* tetragonal HfTiNbN3 [#107], +1% uniaxial strain parallel to [110]: DFT-PBE near-Fermi-level density of states (DOS, window half-width ≈ 0.2 eV) 0.388 states/eV per atom
* orthorhombic FeCo3 [#25]: DFT-PBE near-Fermi-level density of states (DOS, window half-width ≈ 0.2 eV) 1.107 states/eV per atom, ⟨v_F⟩ 2.208 10⁵ m/s, spin polarization near the Fermi level -72.43 %, maximum local spin moment 2.546 Bohr magnetons
* A15 Cr3Si: DFT-PBEsol near-Fermi-level density of states (DOS, window half-width ≈ 0.2 eV) 0.715 states/eV per atom
* tetragonal MnO [#131]: DFT (LDA) (remark: not the ground state) near-Fermi-level density of states (DOS, window half-width ≈ 0.2 eV) 0.867 states/eV per atom, ⟨v_F⟩ 2.020 10⁵ m/s, spin polarization near the Fermi level -61.24 %, maximum local spin moment 2.680 Bohr magnetons; vs experimental value: MnO (Fm-3m): ordered moment 4.79 μB (for Mn)
* trigonal Li2AgHF2 [#164], (0001) biaxial strain, ε = -3%: DFT-PBEsol (remark: doubtful) near-Fermi-level density of states (DOS, window half-width ≈ 0.2 eV) 0.087 states/eV per atom
* orthorhombic FeMnPdNi [#47]: DFT-PBE near-Fermi-level density of states (DOS, window half-width ≈ 0.2 eV) 1.045 states/eV per atom, ⟨v_F⟩ 3.086 10⁵ m/s, spin polarization near the Fermi level -56.82 %, maximum local spin moment 3.499 Bohr magnetons
* trigonal InNiPdSn [#156], constrained to the AgNiPdSn lattice: revPBE near-Fermi-level density of states (DOS, window half-width ≈ 0.2 eV) 0.654 states/eV per atom, ⟨v_F⟩ 4.438 10⁵ m/s
* HfRh3 [Pm-3m], at 8 GPa: RPBE near-Fermi-level density of states (DOS, window half-width ≈ 0.2 eV) 0.894 states/eV per atom, ⟨v_F⟩ 4.253 10⁵ m/s